Mn3Co (Immm) was studied in r²SCAN, where its mean interband ε″ (800–2500 nm) equals 27.

Within r²SCAN, HfRu5Ga4 (P4/mmm) is found to have a mean interband ε″ (800–2500 nm) of 16.

ThPaNi2As2 (P-3m1) was studied in r²SCAN, where its mean interband ε″ (800–2500 nm) equals 20.

Within r²SCAN, SrIrAl (Pbcm) is found to have a mean interband ε″ (800–2500 nm) of 25.

TaRu2Au (P4/mmm) was studied in r²SCAN, where its mean interband ε″ (800–2500 nm) equals 28.

Ti4AsTe5 (C2/m) was studied in r²SCAN, where its mean interband ε″ (800–2500 nm) equals 26.

ZrTaGaC (P-6m2) was studied in r²SCAN, where its mean interband ε″ (800–2500 nm) equals 33.

Sc2Ir5SiB2 (P4/mbm) was studied in r²SCAN, where its mean interband ε″ (800–2500 nm) equals 19.

Ti3C2O (C2/m) was studied in r²SCAN, where its mean interband ε″ (800–2500 nm) equals 25.

Within r²SCAN, Hf2CuC (Cmcm) is found to have a mean interband ε″ (800–2500 nm) of 27.

LaPdAs2 (Cmcm) was studied in r²SCAN, where its mean interband ε″ (800–2500 nm) equals 18.

LaIrPN (P4/nmm) was studied in r²SCAN, where its mean interband ε″ (800–2500 nm) equals 12.

WNi6Ir (Fmmm) was studied in r²SCAN, where its mean interband ε″ (800–2500 nm) equals 83.

SrGa3Al (I4mm) was studied in r²SCAN, where its mean interband ε″ (800–2500 nm) equals 25.

Within r²SCAN, Pd9Zn2Sb (P4/mmm) is found to have a mean interband ε″ (800–2500 nm) of 45.

Within r²SCAN, ordered Hf0.75Ti0.25Pt (Pm) is found to have a mean interband ε″ (800–2500 nm) of 29.

Within r²SCAN, BaPtGe3 (I4mm) is found to have a mean interband ε″ (800–2500 nm) of 29.

Within r²SCAN, Y2RhAu (P4/mmm) is found to have a mean interband ε″ (800–2500 nm) of 17.

LaRhSi2 (R-3m) was studied in r²SCAN, where its mean interband ε″ (800–2500 nm) equals 29.

Within r²SCAN, CaPtBi (Pnma) is found to have a mean interband ε″ (800–2500 nm) of 17.

Within r²SCAN, CuAu7Ga2Sb2 (I4/mmm) is found to have a mean interband ε″ (800–2500 nm) of 54.

Within r²SCAN, PdAuGa (P-62m) is found to have a mean interband ε″ (800–2500 nm) of 23.

Within r²SCAN, Hf2TlC (P63/mmc) is found to have a mean interband ε″ (800–2500 nm) of 23.

RhIr2Cu (P4mm) was studied in r²SCAN, where its mean interband ε″ (800–2500 nm) equals 94.